Calculated properties

nickel hexathiohypodiphosphate (NiPS3) in R-3, rhombohedral, at a temperature of 600 K by r2SCAN+rVV10 -> κL ∥ a (within one 100 nm grain) 4.4 W m⁻¹ K⁻¹, b-axis κph within one 100 nm crystallite 4.4 W m⁻¹ K⁻¹, grain-interior phonon thermal conductivity parallel to c at 100 nm grain size 0.60 W m⁻¹ K⁻¹
VMgO3 in Cmcm, orthorhombic, at a temperature of 300 K by r2SCAN+U -> κL ∥ a (within one 100 nm grain) 7.6 W m⁻¹ K⁻¹, b-axis κph within one 100 nm crystallite 5.9 W m⁻¹ K⁻¹, grain-interior phonon thermal conductivity parallel to c at 100 nm grain size 8.9 W m⁻¹ K⁻¹
Hg2As3Br in C2/c, monoclinic, at a temperature of 600 K by r2SCAN+rVV10 -> κL ∥ a (within one 100 nm grain) 0.54 W m⁻¹ K⁻¹, b-axis κph within one 100 nm crystallite 0.44 W m⁻¹ K⁻¹, grain-interior phonon thermal conductivity parallel to c at 100 nm grain size 0.40 W m⁻¹ K⁻¹
Rb2SiAs2 in Ibam, orthorhombic, at a temperature of 600 K by r2SCAN+rVV10 -> κL ∥ a (within one 100 nm grain) 0.44 W m⁻¹ K⁻¹, b-axis κph within one 100 nm crystallite 0.40 W m⁻¹ K⁻¹, grain-interior phonon thermal conductivity parallel to c at 100 nm grain size 1.1 W m⁻¹ K⁻¹